Computed values

DFT (r2SCAN) predicts that sphalerite (ZnS) has a theoretical electronic band gap of 2.70 eV. As measured, it has a band gap of 3.6 eV (sphalerite, at Γ). PBE+D3(BJ) predicts that Pt3SSe5 (R3) (-3% biaxial strain in the (0001) plane) has a theoretical electronic band gap of 0.00 eV. DFT (PBEsol) predicts that FeCoO2 (iron cobalt oxide) (P4/mmm) (-0.75% biaxial strain in the (001) plane) (remark: not the ground state) has a theoretical electronic band gap of 0.00 eV. PW91 gives ordered Hf0.5Zr0.25Ti0.25O2 (P-42m) (-1.2% biaxial strain in the (001) plane) a theoretical electronic band gap of 3.27 eV.